First-principles data

Compound & Symmetry & Functional & Remark & Energy of mixing from GeSe and GeS in the Pnma structure [meV/atom] \\
\hline
Ge2SeS & Pmc21 & DFT-LDA & doubtful: it includes the strain energy of another functional's geometry & 6.289 \\